DFT results

Calculations on isolated Ti adatom on an unsupported 1T-SnSe$_2$ monolayer with rev-vdW-DF2 (remark: a shallow level, mostly set by the cell's size; depends on the cell's size; the same atoms are lower as another defect; such values missed their lab check) yield a (+1/0) CTL above the VBM of 0.31 eV, a donor ionization energy (+1/0) of 0.40 eV and a vacuum-aligned ε(+1/0) of -5.86 eV. With r2SCAN+rVV10 with spin–orbit coupling, we obtain for atomic tungsten adsorbed on suspended monolayer 2H-WSe$_2$ subjected to 2% equibiaxial tension (remark: the same atoms are lower as another defect; such values missed their lab check) a (-1/-2) CTL above the VBM of 1.68 eV, a (-1/-2) CTL below the CBM of -0.51 eV and a vacuum-aligned ε(-1/-2) of -3.49 eV. With HSE06 + a hydrogenic model with r2SCAN's band mass, we obtain for the H$_{\mathrm{i}}$ defect in β-MoSi$_2$ (remark: an unsure finite-size correction; this method missed its lab check) a (+1/0) CTL above the VBM of 0.54 eV and a donor ionization energy (+1/0) of 0.00 eV. With r2SCAN with HSE06 band edges, we obtain for the Ba$_{\mathrm{Sc}}$ defect in Al7 N8 Sc1 (space group Cm, No. 8) (ordered alloy) (remark: the host's gap may be too narrow; this method missed its lab check) a (+2/+1) CTL above the VBM of 0.88 eV and a (+2/+1) CTL below the CBM of 4.47 eV. With HSE06, we obtain for interstitial O in amorphous In-Zn-O with an In/Zn atomic ratio of 2/1 (at a site where it rests at charge 0 as a peroxide ion, with O bonded to In at 2.22 Å, In at 2.25 Å, and O bonded to In at 2.22 Å, In at 2.31 Å, Zn at 2.40 Å) (remark: a learned potential made the glass; not checked against measurements, and a related check on crystals missed; one site in one model) a (0/-2) CTL above the VBM of 1.41 eV. With r²SCAN, we obtain for P on Si's site next to a vacancy of O in alpha-quartz SiO2 (space group P3221) (net spin 1 μB at charge +2 and 0 μB at charge +1, in a metastable form at charge +1) (remark: this method missed its lab check) a (+2/+1) CTL above the VBM of 1.04 eV and a (+2/+1) CTL below the CBM of 5.56 eV. Calculations on N interstitial within a freestanding 2H-MoTe$_2$ monolayer with r2SCAN+rVV10 (remark: the same atoms are lower as another defect; such values missed their lab check) yield a (+1/0) CTL above the VBM of 0.12 eV, a donor ionization energy (+1/0) of 1.06 eV, a vacuum-aligned ε(+1/0) of -4.96 eV, an acceptor ionization energy (0/-1) of 1.43 eV, a (0/-1) CTL below the CBM of -0.25 eV and a vacuum-aligned ε(0/-1) of -3.65 eV. Calculations on Ge on Zr's site in monoclinic ZrO2 (space group P21/c) (in its lowest form at each charge) with DD-r2SCAN (remark: not checked against measurements) yield a (0/-2) CTL above the VBM of 4.30 eV, a ∂(ε(0/-2) − E$_{VBM}$)/∂P of 48 meV/GPa and a pressure coefficient of the (0/-2) transition level relative to the conduction band, as depth below the CBM of -46 meV/GPa.